crystal; symmetry; system; method; remark; result
sapphire (Al2O3); -; complex of substitutional La on the Al site and substitutional Hf on the Al site, most stable geometry for each charge state; r2SCAN; not checked against measurements; "lowest principal value of the elastic dipole (positive if it expands the crystal) (charge +1, Fermi level at the valence band top) 38.5 eV; middle principal value of the elastic dipole (positive if it expands the crystal) (charge +1, Fermi level at the valence band top) 49.9 eV; highest principal value of the elastic dipole (positive if it expands the crystal) (charge +1, Fermi level at the valence band top) 49.9 eV"
beta-Ga2O3; C2/m, #12; complex of substitutional N on the O site and substitutional Hf on the Ga site, most stable geometry for each charge state; r2SCAN; not checked against measurements; "lowest principal value of the elastic dipole (positive if it expands the crystal) (charge 0) 10.4 eV; middle principal value of the elastic dipole (positive if it expands the crystal) (charge 0) 11.5 eV; highest principal value of the elastic dipole (positive if it expands the crystal) (charge 0) 13.4 eV"
HfZrO4; Pc, #7; complex of substitutional Ti on the Hf site and substitutional Mg on the Hf site, ordered alloy, lowest-energy configuration for each charge state; r2SCAN; "the pair may not be bound; the supercell may bias an open shell's anisotropy; not checked against measurements"; "lowest principal value of the elastic dipole (positive if it expands the crystal) (charge -3, Fermi level at the valence band top) -2.2 eV; middle principal value of the elastic dipole (positive if it expands the crystal) (charge -3, Fermi level at the valence band top) 6.9 eV; highest principal value of the elastic dipole (positive if it expands the crystal) (charge -3, Fermi level at the valence band top) 7.9 eV"
Si-I; -; Se–vacancy pair, most stable geometry for each charge state; r2SCAN; -; "lowest principal value of the elastic dipole (positive if it expands the crystal) (charge -1, Fermi level at the valence band top) -15.7 eV; middle principal value of the elastic dipole (positive if it expands the crystal) (charge -1, Fermi level at the valence band top) -5.2 eV; highest principal value of the elastic dipole (positive if it expands the crystal) (charge -1, Fermi level at the valence band top) -3.9 eV"
zinc-blende ZnSe; F-43m, #216; substitutional As on the Se site, most stable geometry for each charge state; DD-r2SCAN; "the spin is unsure; not checked against measurements"; "lowest principal value of the elastic dipole (positive if it expands the crystal) (charge +1, Fermi level at the valence band top) 2.3 eV; middle principal value of the elastic dipole (positive if it expands the crystal) (charge +1, Fermi level at the valence band top) 9.3 eV; highest principal value of the elastic dipole (positive if it expands the crystal) (charge +1, Fermi level at the valence band top) 11.4 eV"
cubic Y2O3; Ia-3, #206; complex of substitutional Hf on the Y site and substitutional F on the O site, most stable geometry for each charge state; DD-r2SCAN; "the pair may not be bound; not checked against measurements"; "lowest principal value of the elastic dipole (positive if it expands the crystal) (charge +2, Fermi level at the valence band top) -6.0 eV; middle principal value of the elastic dipole (positive if it expands the crystal) (charge +2, Fermi level at the valence band top) -5.4 eV; highest principal value of the elastic dipole (positive if it expands the crystal) (charge +2, Fermi level at the valence band top) -4.3 eV"
zinc-blende InP; F-43m; Sn on In's site next to a vacancy of In, in its lowest form at each charge; HSE06; -; "lowest principal value of the elastic dipole (positive if it expands the crystal) (charge -1, Fermi level at the valence band top) -9.0 eV; middle principal value of the elastic dipole (positive if it expands the crystal) (charge -1, Fermi level at the valence band top) -6.0 eV; highest principal value of the elastic dipole (positive if it expands the crystal) (charge -1, Fermi level at the valence band top) -5.2 eV"
BN; F-43m, #216; complex of a vacant B site and substitutional Be on the B site, most stable geometry for each charge state; DD-r2SCAN; "the pair may not be bound; not checked against measurements"; "lowest principal value of the elastic dipole (positive if it expands the crystal) (charge -1, Fermi level at the valence band top) 8.0 eV; middle principal value of the elastic dipole (positive if it expands the crystal) (charge -1, Fermi level at the valence band top) 11.4 eV; highest principal value of the elastic dipole (positive if it expands the crystal) (charge -1, Fermi level at the valence band top) 11.9 eV"
MgO; Fm-3m; Li on Mg's site next to Li on Mg's site, in its lowest form at each charge; HSEsol; "the supercell may bias an open shell's anisotropy; not checked against measurements"; "lowest principal value of the elastic dipole (positive if it expands the crystal) (charge -1, Fermi level at the valence band top) -2.9 eV; middle principal value of the elastic dipole (positive if it expands the crystal) (charge -1, Fermi level at the valence band top) 0.4 eV; highest principal value of the elastic dipole (positive if it expands the crystal) (charge -1, Fermi level at the valence band top) 3.5 eV"
m-ZrO2; -; complex of substitutional Ta on the Zr site and substitutional Sc on the Zr site, most stable geometry for each charge state; HSEsol; "the supercell may bias an open shell's anisotropy; not checked against measurements"; "lowest principal value of the elastic dipole (positive if it expands the crystal) (charge -1, Fermi level at the valence band top) -7.0 eV; middle principal value of the elastic dipole (positive if it expands the crystal) (charge -1, Fermi level at the valence band top) -4.0 eV; highest principal value of the elastic dipole (positive if it expands the crystal) (charge -1, Fermi level at the valence band top) 1.4 eV"
anatase TiO2; I41/amd, #141; K at an interstitial site, at the global minimum of its migration energy profile; HSE06; not checked against measurements; "lowest principal value of the elastic dipole (positive if it expands the crystal) (charge +1, Fermi level at the valence band top) 4.4 eV; middle principal value of the elastic dipole (positive if it expands the crystal) (charge +1, Fermi level at the valence band top) 23.2 eV; highest principal value of the elastic dipole (positive if it expands the crystal) (charge +1, Fermi level at the valence band top) 32.2 eV"
hafnon (HfSiO4); -; complex of a vacant Hf site and a Si-on-Hf antisite defect, most stable geometry for each charge state; r2SCAN; "the supercell may bias an open shell's anisotropy; not checked against measurements"; "lowest principal value of the elastic dipole (positive if it expands the crystal) (charge -1, Fermi level at the valence band top) -0.4 eV; middle principal value of the elastic dipole (positive if it expands the crystal) (charge -1, Fermi level at the valence band top) 7.5 eV; highest principal value of the elastic dipole (positive if it expands the crystal) (charge -1, Fermi level at the valence band top) 20.2 eV"
zinc-blende GaAs; -; complex of substitutional Be on the Ga site and an As-on-Ga antisite defect, most stable geometry for each charge state; DD-r2SCAN; -; "lowest principal value of the elastic dipole (positive if it expands the crystal) (charge -1, Fermi level at the valence band top) -1.9 eV; middle principal value of the elastic dipole (positive if it expands the crystal) (charge -1, Fermi level at the valence band top) -1.4 eV; highest principal value of the elastic dipole (positive if it expands the crystal) (charge -1, Fermi level at the valence band top) 1.0 eV"
diamond (C); -; complex of substitutional S and substitutional Al, most stable geometry for each charge state; DD-r2SCAN; -; "lowest principal value of the elastic dipole (positive if it expands the crystal) (charge -1, Fermi level at the valence band top) 32.3 eV; middle principal value of the elastic dipole (positive if it expands the crystal) (charge -1, Fermi level at the valence band top) 37.4 eV; highest principal value of the elastic dipole (positive if it expands the crystal) (charge -1, Fermi level at the valence band top) 97.3 eV"
3C-SiC; -; complex of a C-on-Si antisite defect and substitutional Al on the Si site, most stable geometry for each charge state; DD-r2SCAN; not checked against measurements; "lowest principal value of the elastic dipole (positive if it expands the crystal) (charge +1, Fermi level at the valence band top) -7.8 eV; middle principal value of the elastic dipole (positive if it expands the crystal) (charge +1, Fermi level at the valence band top) -6.0 eV; highest principal value of the elastic dipole (positive if it expands the crystal) (charge +1, Fermi level at the valence band top) 2.1 eV"
wurtzite ZnO; -; complex of substitutional Li on the Zn site and substitutional Ag on the Zn site, most stable geometry for each charge state; r2SCAN; not checked against measurements; "lowest principal value of the elastic dipole (positive if it expands the crystal) (charge -1, Fermi level at the valence band top) -0.8 eV; middle principal value of the elastic dipole (positive if it expands the crystal) (charge -1, Fermi level at the valence band top) 1.1 eV; highest principal value of the elastic dipole (positive if it expands the crystal) (charge -1, Fermi level at the valence band top) 4.2 eV"
baddeleyite-type HfO2; -; complex of substitutional Y on the Hf site and substitutional Ta on the Hf site, most stable geometry for each charge state; HSEsol; "the supercell may bias an open shell's anisotropy; not checked against measurements"; "lowest principal value of the elastic dipole (positive if it expands the crystal) (charge -1, Fermi level at the valence band top) 4.9 eV; middle principal value of the elastic dipole (positive if it expands the crystal) (charge -1, Fermi level at the valence band top) 5.8 eV; highest principal value of the elastic dipole (positive if it expands the crystal) (charge -1, Fermi level at the valence band top) 10.6 eV"
cubic Sc2O3; Ia-3; Al on Sc's site next to a vacancy of Sc, in its lowest form at each charge; HSE06; "the supercell may bias an open shell's anisotropy; not checked against measurements"; "lowest principal value of the elastic dipole (positive if it expands the crystal) (charge 0) -9.8 eV; middle principal value of the elastic dipole (positive if it expands the crystal) (charge 0) -3.7 eV; highest principal value of the elastic dipole (positive if it expands the crystal) (charge 0) -1.0 eV"
wurtzite GaN; P63mc, #186; complex of F at an interstitial site and substitutional Zn on the Ga site, most stable geometry for each charge state; DD-r2SCAN; "the pair may not be bound; not checked against measurements"; "lowest principal value of the elastic dipole (positive if it expands the crystal) (charge -2, Fermi level at the valence band top) 11.9 eV; middle principal value of the elastic dipole (positive if it expands the crystal) (charge -2, Fermi level at the valence band top) 13.1 eV; highest principal value of the elastic dipole (positive if it expands the crystal) (charge -2, Fermi level at the valence band top) 17.0 eV"
α-BeO; -; complex of substitutional Li on the Be site and substitutional F on the O site, most stable geometry for each charge state; r2SCAN; not checked against measurements; "lowest principal value of the elastic dipole (positive if it expands the crystal) (charge 0) 6.3 eV; middle principal value of the elastic dipole (positive if it expands the crystal) (charge 0) 7.2 eV; highest principal value of the elastic dipole (positive if it expands the crystal) (charge 0) 7.7 eV"
CaF2; Fm-3m, #225; complex of a F self-interstitial and substitutional Y on the Ca site, most stable geometry for each charge state; r2SCAN; not checked against measurements; "lowest principal value of the elastic dipole (positive if it expands the crystal) (charge 0) 2.0 eV; middle principal value of the elastic dipole (positive if it expands the crystal) (charge 0) 2.3 eV; highest principal value of the elastic dipole (positive if it expands the crystal) (charge 0) 2.3 eV"
fcc Ni; -; Au–vacancy pair, at the global minimum of its migration energy profile; PBEsol; the same calculation in RPBE missed its lab check; "lowest principal value of the elastic dipole (positive if it expands the crystal) 2.4 eV; middle principal value of the elastic dipole (positive if it expands the crystal) 5.2 eV; highest principal value of the elastic dipole (positive if it expands the crystal) 5.9 eV"
rhombohedral LaAlO3; -; complex of substitutional Sr on the La site and substitutional F on the O site, most stable geometry for each charge state; r2SCAN; "rough, as the host's stress is far from linear; depends on the cell's size; not checked against measurements"; "lowest principal value of the elastic dipole (positive if it expands the crystal) (charge 0) -5.5 eV; middle principal value of the elastic dipole (positive if it expands the crystal) (charge 0) -4.1 eV; highest principal value of the elastic dipole (positive if it expands the crystal) (charge 0) 12.0 eV"
α-quartz SiO2; -; complex of substitutional C on the Si site and substitutional C on the O site, most stable geometry for each charge state; DD-r2SCAN; "depends on the cell's size; not checked against measurements"; "lowest principal value of the elastic dipole (positive if it expands the crystal) (charge 0) -12.7 eV; middle principal value of the elastic dipole (positive if it expands the crystal) (charge 0) 0.8 eV; highest principal value of the elastic dipole (positive if it expands the crystal) (charge 0) 9.3 eV"